Q: What does r²SCAN give for Sr2InRuO6 (P21/c)?
A: The bulk modulus B0 is 160 GPa.

Task: estimate the r²SCAN result for lutetium pyrosilicate (P43212).
Answer: bulk modulus B0 171 GPa

Q: What does r²SCAN give for Rh6CuGa5 (Cmmm)?
A: The bulk modulus B0 is 214 GPa.

Q: What does r2SCAN+rVV10 give for Bi8MoSb3S16Br4 (P-1)?
A: The bulk modulus B0 is 45 GPa.

Task: estimate the r2SCAN+U result for CdZn8Fe3(PO4)8 (P-1).
Answer: bulk modulus B0 117 GPa

Q: What does r²SCAN give for diopside (calcium magnesium metasilicate)?
A: The bulk modulus B0 is 116 GPa.
Experiment gives it a bulk modulus of 113 GPa (diopside).

Task: estimate the r²SCAN result for Ca3Pd2Zn3 (Cmcm).
Answer: bulk modulus B0 55 GPa

Q: What does r²SCAN give for NaCdSbS3 (C2/c)?
A: The bulk modulus B0 is 23 GPa.

Q: What does r²SCAN give for Mg2TaIr3 (Cmmm)?
A: The bulk modulus B0 is 192 GPa.

Task: estimate the r²SCAN result for Sc3AlO6 (R-3).
Answer: bulk modulus B0 194 GPa

Q: What does r²SCAN give for Zr8C2N3 (C2/m)?
A: The bulk modulus B0 is 181 GPa.

Task: estimate the r2SCAN+rVV10 result for Mg(CH5N3)6(BH4)2 (R-3).
Answer: bulk modulus B0 20 GPa

Q: What does r²SCAN give for Hf2TaC2 (C2/c)?
A: The bulk modulus B0 is 205 GPa.

Q: What does r2SCAN+rVV10 give for LaBiSe3 (Pnma)?
A: The bulk modulus B0 is 49 GPa.

Q: What does r²SCAN give for LaAuAl3 (I4mm)?
A: The bulk modulus B0 is 92 GPa.

Task: estimate the r²SCAN result for AuBiAs (P213).
Answer: bulk modulus B0 84 GPa

Q: What does r2SCAN+rVV10 give for Y12Ni6Pb (Im-3)?
A: The bulk modulus B0 is 62 GPa.

Q: What does r²SCAN give for tungsten trioxide (R3c)?
A: The bulk modulus B0 is 40 GPa.
In experiments on WO3 (P21/c), the bulk modulus is 27 GPa.

Task: estimate the r2SCAN+rVV10 result for NiAs-type NiBi (P63/mmc).
Answer: bulk modulus B0 107 GPa

Q: What does r2SCAN+rVV10 give for rubidium hydrosulfide (P21/m)?
A: The bulk modulus B0 is 15 GPa.

Q: What does r2SCAN+rVV10 give for La2Si3O9 (P63/m)?
A: The bulk modulus B0 is 64 GPa.

Task: estimate the r2SCAN+rVV10 result for LaAl5 (P6/mmm).
Answer: bulk modulus B0 78 GPa

Task: estimate the r2SCAN+rVV10 result for RhB12S11O54 (P1).
Answer: bulk modulus B0 40 GPa

Task: estimate the r2SCAN+rVV10 result for Ag3Sn2Te4 (C2/c).
Answer: bulk modulus B0 48 GPa